| compound | symmetry | system | theory | remark | result |
|---|---|---|---|---|---|
| AuCu6Sn5 | P-6m2 | Mn substituting for Cu (site 1 of 3), 1 in 18 | DFT-HSE06 | - | electronic DOS in a window of about ±0.4 eV centered on the Fermi energy 0.317 states/eV per atom; spin polarization P close to the Fermi level -5.90 %; total magnetization of the cell 4.097 μB; max. atomic spin moment ms 4.201 μB |
| tetragonal GaAu2CaGe | P4/nmm | neutral gold antisite on the germanium site, 30-atom cell | DFT-r2SCAN | - | electronic DOS in a window of about ±0.4 eV centered on the Fermi energy 0.392 states/eV per atom |
| orthorhombic Bi2GaZr3Ta2Hf | Amm2 | - | vdW-DF3-opt2 | - | electronic DOS in a window of about ±0.4 eV centered on the Fermi energy 0.687 states/eV per atom |
| tetragonal InZn4Cu5 | P4/mmm | - | r²SCAN+D3(BJ) | - | electronic DOS in a window of about ±0.4 eV centered on the Fermi energy 0.207 states/eV per atom |
| tetragonal Zn5CuIr2 | I4/mmm | ruthenium-on-iridium substitution, 1 in 8 | DFT-HSE06 | - | electronic DOS in a window of about ±0.4 eV centered on the Fermi energy 0.266 states/eV per atom |
| tetragonal RuLaNAs | P4/nmm | neutral vacancy on the nitrogen sublattice, 32-atom cell | DFT-HSE06 | - | electronic DOS in a window of about ±0.4 eV centered on the Fermi energy 0.314 states/eV per atom |
| hexagonal dinickel germanide (Ni2Ge) | P63/mmc | manganese-on-germanium substitution, 1 in 12 | DFT-PBEsol | - | electronic DOS in a window of about ±0.4 eV centered on the Fermi energy 0.588 states/eV per atom; spin polarization P close to the Fermi level 0.59 %; total magnetization of the cell 4.629 μB; max. atomic spin moment ms 3.402 μB |
| orthorhombic Si2GeSn | Imm2 | antimony-on-tin substitution, 1 in 8 | MS-B86bl | - | electronic DOS in a window of about ±0.4 eV centered on the Fermi energy 0.185 states/eV per atom |
| Y3ScIr4 | P4/mmm | neutral O interstitial, 32-atom cell | DFT-r2SCAN | - | electronic DOS in a window of about ±0.4 eV centered on the Fermi energy 0.363 states/eV per atom |
| cubic InNiPdMg | F-43m | - | DFT-HSE06 | - | electronic DOS in a window of about ±0.4 eV centered on the Fermi energy 0.364 states/eV per atom |
| LaAg5 | P6/mmm | Cu substituting for Ag (6-fold site), 1 in 30 | DFT-r2SCAN | - | electronic DOS in a window of about ±0.4 eV centered on the Fermi energy 0.591 states/eV per atom |
| tetragonal SnInAu2Cd2 | P-4m2 | - | revTPSS | - | electronic DOS in a window of about ±0.4 eV centered on the Fermi energy 0.354 states/eV per atom |
| ZrRuP | P31m | neutral Zr vacancy, 27-atom cell | AM05 | - | electronic DOS in a window of about ±0.4 eV centered on the Fermi energy 0.490 states/eV per atom |
| trigonal AgZn2Y3 | P-3m1 | - | DFT (LDA) | - | electronic DOS in a window of about ±0.4 eV centered on the Fermi energy 0.943 states/eV per atom; ΔE_mix vs. Pm-3m YAg and Pm-3m YZn 4.474 meV per atom |
| tetragonal Al3Ru4Mo | I4/mmm | - | r²SCAN+SOC | - | electronic DOS in a window of about ±0.4 eV centered on the Fermi energy 0.431 states/eV per atom |
| Nb2GaC MAX phase | P63/mmc | As substituting for Ga, 1 in 8 | DFT-HSE06 | - | electronic DOS in a window of about ±0.4 eV centered on the Fermi energy 0.333 states/eV per atom |
| tetragonal AuPt2Sc3 | P4/mmm | copper-on-platinum substitution, 1 in 8 | r²SCAN+SOC | - | electronic DOS in a window of about ±0.4 eV centered on the Fermi energy 0.572 states/eV per atom |
| monoclinic NiCo7B8 | Pm | neutral oxygen interstitial defect, 32-atom cell | DFT (LDA) | doubtful: the average over energy may be far from the value at the Fermi level itself, and can even change the other way | electronic DOS in a window of about ±0.4 eV centered on the Fermi energy 0.402 states/eV per atom |
| Sn5BiSe6 | C2/m | Al substituting for Sn (site 3 of 3), 1 in 20 | DFT-HSE06 | doubtful: the cells may differ in a second way, such as a distortion that only some of them made, so their differences needn't come from the stated change | electronic DOS in a window of about ±0.4 eV centered on the Fermi energy 0.189 states/eV per atom |
| rhombohedral ZnPdMgSr | R3m | calcium-on-strontium substitution, 1 in 13 | DFT (LDA) | - | electronic DOS in a window of about ±0.4 eV centered on the Fermi energy 0.491 states/eV per atom |
| trigonal Bi2Y3S | P-3m1 | phosphorus-on-bismuth substitution, 1 in 8 | DFT-PBEsol | - | electronic DOS in a window of about ±0.4 eV centered on the Fermi energy 0.332 states/eV per atom |
| tetragonal Ta3S2 | I4/mmm | - | HSE06+D3(BJ) | - | electronic DOS in a window of about ±0.4 eV centered on the Fermi energy 0.388 states/eV per atom |
| hexagonal Al2Ag3Au3 | P-62m | - | DFT-r2SCAN | - | electronic DOS in a window of about ±0.4 eV centered on the Fermi energy 0.206 states/eV per atom |
| orthorhombic BiIn2Se4 | Imma | phosphorus-on-selenium substitution (next to 1 Bi and 3 In), 1 in 16 | WC | - | electronic DOS in a window of about ±0.4 eV centered on the Fermi energy 0.212 states/eV per atom |
| tetragonal AlZr2Sc | P4/mmm | hafnium-on-zirconium substitution, 12.5% Hf | rev-vdW-DF2 | - | electronic DOS in a window of about ±0.4 eV centered on the Fermi energy 0.957 states/eV per atom |
| orthorhombic In4CuAg | Cccm | neutral vacancy on the indium sublattice (site 2 of 2), 36-atom cell | DFT-HSE06 | - | electronic DOS in a window of about ±0.4 eV centered on the Fermi energy 0.308 states/eV per atom |
| orthorhombic MoZrO4 | Cmmm | neutral vacancy on the molybdenum sublattice, 24-atom cell | DFT-r2SCAN | - | electronic DOS in a window of about ±0.4 eV centered on the Fermi energy 0.141 states/eV per atom; spin polarization P close to the Fermi level 64.39 %; total magnetization of the cell 2 μB; max. atomic spin moment ms 1.175 μB |
| orthorhombic Al2CuAg2 | Fmmm | - | r²SCAN+D3(BJ) | - | electronic DOS in a window of about ±0.4 eV centered on the Fermi energy 0.327 states/eV per atom |
| YB4 | P4/mbm | - | MS-PBEl | - | electronic DOS in a window of about ±0.4 eV centered on the Fermi energy 0.108 states/eV per atom |
| triclinic Sn5SiGe6 | P1 | neutral germanium antisite on the tin site (next to 1 Ge, 2 Si and 1 Sn), 24-atom cell | DFT (LDA) | - | electronic DOS in a window of about ±0.4 eV centered on the Fermi energy 0.121 states/eV per atom |
| cubic Al12Nb3Ti | Im-3m | - | SCAN | - | electronic DOS in a window of about ±0.4 eV centered on the Fermi energy 0.499 states/eV per atom |
| trigonal Sn2In7 | P-31m | antimony-on-tin substitution, 1 in 6 | DFT-r2SCAN | - | electronic DOS in a window of about ±0.4 eV centered on the Fermi energy 0.465 states/eV per atom |